Calculated properties

According to HSE06 on r2SCAN+rVV10 geometries, layered hexagonal (held flat) AlN with B on 8.33% of the cation sites, with the dopants filling whole columns along c (stress-free, Al44B4N48 cell) (remark: not checked against measurements) has a total energy relative to the wurtzite structure of 321.3 meV per formula unit.

According to r2SCAN+rVV10//rev-vdW-DF2, AlBr3(a) → AlBr2(a) + Br(a) on the W(110) facet (remark: the same calculation in rev-vdW-DF2 missed its lab check) has an energy of the activated complex relative to the reactant in the gas phase of -3.13 eV.

According to PBEsol ΔSCF on HSE06 geometries, a Si atom (bonded to 4 C at 1.88 to 1.89 Å; 5.8 Å into the 4H-SiC from the interface at the Si face (0001) of 4H-SiC) in a stack of Al2O3 on (0001) 4H-SiC (remark: atoms' shifts narrowly missed their lab check; one small model of the interface; the frozen core made Si's shifts 12% too large in test molecules) has a silicon 2p binding energy minus its average over the interior of the 4H-SiC of 0.00 eV, an initial-state Si 2p CLS relative to the 4H-SiC interior mean of 0.00 eV and a ΔBE(Si 2p) from final-state screening (vs. 4H-SiC interior average) of 0.00 eV.

According to r2SCAN ΔSCF on r2SCAN+rVV10 geometries, a Xe atom (no bond to the surface) of reacted XeF2 (split into Xe (with no bond to the surface), F (on Si) and F (on Ge)) on (100)-oriented Si0.5Ge0.5 in the 2×1 dimer reconstruction with one chemisorbed H at every dimer atom (0.82 nm⁻² coverage) (remark: its lab check passed, but had no case like this; one random arrangement of the alloy; other products may be lower) has a Xe 3d5/2 binding energy (referenced to the vacuum level of the adsorbate-free surface, calibrated to one measured line) of 675.06 eV.

At the TASK on r2SCAN geometries level, InAs (F-43m) with Mg replacing 3.12% of the In atoms (5.6×10²⁰ cm⁻³) (neutral dopants in a periodic supercell, lattice constants fixed at the undoped r2SCAN+rVV10 values, without SOC) (remark: not checked against measurements) shows an E_VBM − EF of the pure host at equal hole concentration with a homogeneous compensating background charge of 0.187 eV.

According to PBEsol ΔSCF on r2SCAN+rVV10 geometries, a C atom (in C2H6Ga; bonded to 3 H and Ga; one of 2 alike) of the adsorbed product of the step Si-H* + GaMe3 → Si-GaMe2* + CH4 on Si(100)-(2×1), with one H on each dimer atom (coverage 0.85 per nm²) (remark: not checked against measurements; the product may have lower forms) has a shift in carbon 1s binding energy from that of carbon bonded to 3 H and Ga in trimethylgallium vapour of -1.05 eV.

According to r2SCAN+rVV10, wurtzite AlN with Be on 4.17% of the cation sites and Si on 4.17% of the cation sites (stress-free, one quasi-random Al44Be2Si2N48 cell, single domain) has an e33^clamped-ion of -0.44 C/m², an ion-relaxation contribution to e33 of 1.91 C/m² and a frozen-ion elastic constant C33 of 482 GPa.

At the LDA on PBEsol geometries level, randomly placed Al atoms on Ni sites in cubic NiAl (Pm-3m, #221) (Ni-site fraction 24%, overall site fraction 11.8/100) (remark: a cell changed shape, which a film might not allow) shows an electronic density of states at the Fermi energy, N(EF) of 0.30 states/(eV atom).

At the transition-state theory on rev-vdW-DF2//r2SCAN+rVV10 level, WF6 adsorbed on amorphous HfO2 with 6.7 OH per nm² (1.19 nm² cell, gas at 10 Pa) (remark: not checked against measurements; includes a rearrangement of the surface; one patch of a glass that a learned potential made) shows a log10 of the fractional coverage of physisorbed or chemisorbed intact molecules in equilibrium with the gas at 250 °C, not counting reactions of 0.0.

At the r2SCAN+rVV10 level, a 6-atom Rh cluster on bare TiC(100) (lowest form found, unreacted with the surface) (remark: this method missed its lab check; a larger cell may hold a lower, longer shape; the program warned about an electronic state) shows an Eb/n relative to isolated adatoms (positive = attractive) of 0.75 eV, a formation energy per atom with respect to bulk metal of 0.88 eV and a mean adsorption energy per atom relative to free atoms (positive = exothermic) of 4.91 eV.

According to ωB97M-V//ωB97X-D3(BJ), the gas-phase reaction MoO2Br2 + Si(OCH3)(OSiH3)3 → MoO2(OSi(OSiH3)3)Br + CH3Br (second reactant: a molecular model of a methoxy group; surface modeled: silica) (remark: not checked against measurements) has an activation enthalpy at 298 K relative to the separated reactants on the singlet surface of 187.0 kJ mol⁻¹.

According to r2SCAN+rVV10, the etch step (*Ge)2(*GeH)GeH + HF(g) + H2O(g) → (*Ge)2(*GeH)GeF + H2(g) + H2O(g) (HF replacing H, with H2O as the proton's relay) on Ge(100)(2×1) with two H atoms per dimer (one on each Ge) (lateral cell size: 1.28 nm²) (remark: its k-points omit Γ, so the gap may be too wide) has an E_LUMO − E_vac of the slab (after the step, any gaseous product desorbed) of -3.83 eV.